With DFT (PBEsol), we obtain for HfO₂ (space group P4₂/nmc, #137) a single-crystal elastic constant C33 of 321.6 GPa, a single-crystal elastic constant C44 of 24.29 GPa and a Voigt-Reuss-Hill Poisson ratio ν_VRH of 0.345. When HfO2 (phase not stated) is measured, the Poisson's ratio is 0.25 (bulk value).
With DFT (PBE), we obtain for ordered Cs₀.₅K₀.₅Cl₀.₅I₀.₅ (space group R3m, #160) a single-crystal elastic constant C33 of 17.55 GPa, a single-crystal elastic constant C44 of 8.17 GPa, a Voigt-Reuss-Hill Poisson ratio ν_VRH of 0.285, a longitudinal sound speed in the polycrystalline material of 2.453 km/s, a shear sound speed (polycrystalline) of 1.345 km/s and a Debye temperature from elastic constants of 125.4 K.
Calculations on GeSnPCl (space group R3m) with DFT (PBEsol) yield a single-crystal elastic constant C33 of 66.46 GPa and a single-crystal elastic constant C44 of 32.96 GPa.
With WC, we obtain for Sn₂Mg₃As₂O₂ (space group I4/mmm, #139) a single-crystal elastic constant C33 of 84.22 GPa and a single-crystal elastic constant C44 of 29.91 GPa.
Calculations on ordered Ge₀.₈₇₅Si₀.₁₂₅ (space group P3m1, #156) with DFT (r2SCAN) yield a single-crystal elastic constant C33 of 176.2 GPa, a single-crystal elastic constant C44 of 48.69 GPa, a Voigt-Reuss-Hill Poisson ratio ν_VRH of 0.194, an empirically estimated Vickers hardness of 8.694 GPa, a longitudinal sound speed in the polycrystalline material of 5.524 km/s and a shear sound speed (polycrystalline) of 3.404 km/s.
With DFT (PBE), we obtain for CdHg₃Zn₂S₆ (space group P3m1, #156) a single-crystal elastic constant C33 of 102.5 GPa, a single-crystal elastic constant C44 of 17.21 GPa, a Voigt-Reuss-Hill Poisson ratio ν_VRH of 0.347, a longitudinal sound speed in the polycrystalline material of 3.703 km/s, a shear sound speed (polycrystalline) of 1.792 km/s and a Debye temperature from elastic constants of 206.5 K.
Calculations on TaN (space group P6₃mc, #186) with DFT (PBEsol) yield a single-crystal elastic constant C33 of 559.4 GPa, a single-crystal elastic constant C44 of 51.49 GPa, a Voigt-Reuss-Hill Poisson ratio ν_VRH of 0.378, a longitudinal sound speed in the polycrystalline material of 5.336 km/s, a shear sound speed (polycrystalline) of 2.361 km/s and a Debye temperature from elastic constants of 339.1 K.
With AM05, we obtain for α-WO₃ (space group P4/nmm, #129) a single-crystal elastic constant C33 of 193.1 GPa, a single-crystal elastic constant C44 of 58.40 GPa, a Voigt-Reuss-Hill Poisson ratio ν_VRH of 0.263, a longitudinal sound speed in the polycrystalline material of 6.590 km/s, a shear sound speed (polycrystalline) of 3.735 km/s and a Debye temperature from elastic constants of 512.5 K. As measured, WO3 (phase not stated) has a Debye temperature of 380 K (1 to 55 K, calorimetric, heat capacity).